DFT results

TlBiGe$_3$Te$_5$ (R3m, #160) by HSE → calculated E$_{gap}$ 0.19 eV